First-principles data

Formula & Symmetry & System & Functional & Result \\
\hline
Y$_2$CoIn$_2$ & C2/m & - & PBEsol & mean distance from In to its 3 nearest neighbours 2.813 Å \\
CaScBi$_2$ & R$\bar{3}$m & (10$\bar{1}$0) surface plane, t$_{film}$ = 12.2 Å & PBEsol & calculated band gap 0.0 eV \\